- YScAlN₃ in C2/m, No. 12: DFT (r2SCAN) volume 11.5 Å³/atom
- CsCl-type PdAl, +1.12% shear strain between [110] and [001]: MEAM (force field) (remark: without LO-TO splitting) top optical phonon 264 cm-1
- CdPtSn in F4̄3m, No. 216: r2SCAN+SOC volume 21.6 Å³/atom
- L12 CrNi₃ in Pm3̄m, No. 221: PBEsol+SOC net moment 0.54 μB/atom